DFT results

[PBEsol] MoPt2-type Ni₂V, (010) in-plane biaxial strain of -1.6% (remark: without LO-TO splitting): ω_max(Γ) = 286 cm-1
[r2SCAN+D3(BJ)] GaInTe₃ in No. 36: ΔEf = -0.4 eV atom⁻¹
[SOGGA] PbSi₂Ge₂ in No. 8: DOS within ~0.2 eV of EF = 0.113 states/eV per atom
[LAK] Ba₂OS in No. 166: ΔEf = -2.5 eV atom⁻¹
[RPA@r2SCAN] LiHfSc₂ in No. 123 (remark: doubtful: it includes the strain energy of another functional's geometry): ΔEf = 0.1 eV atom⁻¹
[r²SCAN] Sn₄AuCuMg₂Ba₄ in No. 44 (remark: without LO-TO splitting): ω_max(Γ) = 273 cm-1
[HSE06] AuScMg₂ in No. 216: C44 = 66.14 GPa, Poisson's ratio (Voigt–Reuss–Hill average) = 0.272, longitudinal wave speed cL in a polycrystal = 4.423 km s⁻¹, polycrystalline transverse sound velocity = 2.476 km s⁻¹, Debye temperature from elastic constants = 306.0 K
[PBEsol] Hg7Se6Te in R3m: volume = 30 Å³ per atom